Simulation summary

[HSE06 (relaxed in HSE06)] interstitial H in amorphous In-Ga-Zn oxide (In:Ga:Zn = 1:1:4), Fermi level at the conduction band minimum, against ½H2 (remark: a learned potential made the glass; not checked against measurements): standard deviation over samples of the formation energy at the most stable site (charge +1) = 0.17 eV, standard deviation over samples of the formation energy at the most stable site (charge -1, counting only the hydride at -1) = 0.23 eV
[r2SCAN meta-GGA] amorphous indium zinc oxide (In:Zn = 2:1 in atomic ratio) with interstitial hydrogen, EF at the CBM, referenced to ½H2 (remark: a learned potential made the glass; not checked against measurements): standard deviation over samples of the formation energy at the most stable site (charge +1) = 0.17 eV, standard deviation over samples of the formation energy at the most stable site (charge -1, counting only the hydride at -1) = 0.17 eV
[r2SCAN meta-GGA] V_O defect in amorphous Ga-Zn oxide, Ga/Zn = 2/1, EF at the CBM, referenced to ½O2 (remark: a learned potential made the glass; not checked against measurements): standard deviation over samples of the formation energy at the most stable site (charge +2) = 0.28 eV, standard deviation over samples of the formation energy at the most stable site (charge 0) = 0.16 eV
[HISS] V_O defect in amorphous In-Ga oxide, In/Ga = 1/2, EF at the CBM, referenced to ½O2 (remark: a learned potential made the glass; not checked against measurements): standard deviation over samples of the formation energy at the most stable site (charge +2) = 0.36 eV, standard deviation over samples of the formation energy at the most stable site (charge 0) = 0.22 eV
[r2SCAN meta-GGA] H interstitial in amorphous In-Ga-Zn-O (In:Ga:Zn = 2:1:1), EF at the CBM, referenced to ½H2 (remark: a learned potential made the glass; not checked against measurements): standard deviation over samples of the formation energy at the most stable site (charge +1) = 0.14 eV, standard deviation over samples of the formation energy at the most stable site (charge -1, counting only the hydride at -1) = 0.16 eV
[HSE06 (relaxed in HSE06)] H_i in a-InGaZnO4 (quench rate 270 K/ps), EF at the CBM, referenced to ½H2 (remark: a learned potential made the glass; not checked against measurements): standard deviation over samples of the formation energy at the most stable site (charge +1) = 0.17 eV, standard deviation over samples of the formation energy at the most stable site (charge -1, counting only the hydride at -1) = 0.19 eV
[DD-PBE0] an O vacancy in amorphous In-Ga-Zn oxide (In:Ga:Zn = 2:3:1), Fermi level at the conduction band minimum, against ½O2 (remark: a learned potential made the glass; not checked against measurements): standard deviation over samples of the formation energy at the most stable site (charge +2) = 0.19 eV, standard deviation over samples of the formation energy at the most stable site (charge 0) = 0.16 eV
[r2SCAN meta-GGA] amorphous indium gallium oxide (In:Ga = 1:5 in atomic ratio) with interstitial hydrogen, EF at the CBM, referenced to ½H2 (remark: a learned potential made the glass; not checked against measurements): standard deviation over samples of the formation energy at the most stable site (charge +1) = 0.20 eV, standard deviation over samples of the formation energy at the most stable site (charge -1, counting only the hydride at -1) = 0.22 eV
[HSE06 hybrid DFT] oxygen vacancy in amorphous In2O3, EF at the CBM, referenced to ½O2 (remark: a learned potential made the glass; not checked against measurements): standard deviation over samples of the formation energy at the most stable site (charge +2) = 0.17 eV, standard deviation over samples of the formation energy at the most stable site (charge 0) = 0.18 eV